First-principles data

Compound & Symmetry & Case & Method & Remark & Isotropic ¹⁷⁵Lu hyperfine coupling a [MHz] & Anisotropic ¹⁷⁵Lu hyperfine constant b (A∥ = a + 2b) [MHz] \\
\hline
monoclinic HfO2 & P21/c & Lu on Hf's site next to Y on Hf's site, charge -1, spin 1/2, about C1 symmetry, nucleus: Lu with 7 O at 2.16 to 2.29 Å, part of the defect, 2.24 Å from the atom with the most spin & r2SCAN on HSE06 geometries & this charge is never the stable one; the isotropic part lacks core polarization & -20.8 & 2.89 \\